Simulation summary

GGA-PBEsol run on hexagonal AuNiMn4N2(11-20) surface in P-6m2, thickness t = 4.2 Å (remark: doubtful) finished: mean nearest-neighbour (NN) spacing = 2.029 angstrom, film thickness (nucleus to nucleus) = 2.937 angstrom, minimum distance between any two atoms = 1.869 angstrom